r2SCAN gives SrPd2As (Pnma) an absorption cross section per particle volume (C_abs/V) for a small sphere immersed in water, 400 to 700 nm of 15 μm²/μm³ and an absorption cross section per particle volume (C_abs/V) for a small sphere immersed in water, 700 to 1350 nm of 6.8 μm²/μm³.
r2SCAN predicts that Y2Mg3Cu4 (C2/m) has an absorption cross section per particle volume (C_abs/V) for a small sphere immersed in water, 400 to 700 nm of 23 μm²/μm³ and an absorption cross section per particle volume (C_abs/V) for a small sphere immersed in water, 700 to 1350 nm of 4.7 μm²/μm³.
r2SCAN gives Zr2TiInN (P4/mmm) an absorption cross section per particle volume (C_abs/V) for a small sphere immersed in water, 400 to 700 nm of 12 μm²/μm³ and an absorption cross section per particle volume (C_abs/V) for a small sphere immersed in water, 700 to 1350 nm of 5.3 μm²/μm³.
r2SCAN gives Zn4In (Cmcm) an absorption cross section per particle volume (C_abs/V) for a small sphere immersed in water, 400 to 700 nm of 4.0 μm²/μm³ and an absorption cross section per particle volume (C_abs/V) for a small sphere immersed in water, 700 to 1350 nm of 1.3 μm²/μm³.
r2SCAN gives Ca2Cu4Ga3Sn (P-4m2) an absorption cross section per particle volume (C_abs/V) for a small sphere immersed in water, 400 to 700 nm of 26 μm²/μm³ and an absorption cross section per particle volume (C_abs/V) for a small sphere immersed in water, 700 to 1350 nm of 4.1 μm²/μm³.
r2SCAN predicts that MgHfIrPt (I-4m2) has an absorption cross section per particle volume (C_abs/V) for a small sphere immersed in water, 400 to 700 nm of 20 μm²/μm³ and an absorption cross section per particle volume (C_abs/V) for a small sphere immersed in water, 700 to 1350 nm of 2.9 μm²/μm³.
r2SCAN gives Cu3CrS4 (I-42m) an absorption cross section per particle volume (C_abs/V) for a small sphere immersed in water, 400 to 700 nm of 20 μm²/μm³ and an absorption cross section per particle volume (C_abs/V) for a small sphere immersed in water, 700 to 1350 nm of 9.1 μm²/μm³.
r2SCAN predicts that NiP (Cmc21) has an absorption cross section per particle volume (C_abs/V) for a small sphere immersed in water, 400 to 700 nm of 14 μm²/μm³ and an absorption cross section per particle volume (C_abs/V) for a small sphere immersed in water, 700 to 1350 nm of 4.6 μm²/μm³.
r2SCAN gives PtAs2 (Pnnm) an absorption cross section per particle volume (C_abs/V) for a small sphere immersed in water, 400 to 700 nm of 7.2 μm²/μm³ and an absorption cross section per particle volume (C_abs/V) for a small sphere immersed in water, 700 to 1350 nm of 1.5 μm²/μm³.
r2SCAN predicts that Cu4TeSeS2 (I-4) has an absorption cross section per particle volume (C_abs/V) for a small sphere immersed in water, 400 to 700 nm of 57 μm²/μm³ and an absorption cross section per particle volume (C_abs/V) for a small sphere immersed in water, 700 to 1350 nm of 3.9 μm²/μm³.
r2SCAN+rVV10 gives Au3Sn2Sb2 (C2/m) an absorption cross section per particle volume (C_abs/V) for a small sphere immersed in water, 400 to 700 nm of 11 μm²/μm³ and an absorption cross section per particle volume (C_abs/V) for a small sphere immersed in water, 700 to 1350 nm of 3.3 μm²/μm³.
r2SCAN predicts that TiVGa (P4/nmm) has an absorption cross section per particle volume (C_abs/V) for a small sphere immersed in water, 400 to 700 nm of 12 μm²/μm³ and an absorption cross section per particle volume (C_abs/V) for a small sphere immersed in water, 700 to 1350 nm of 3.8 μm²/μm³.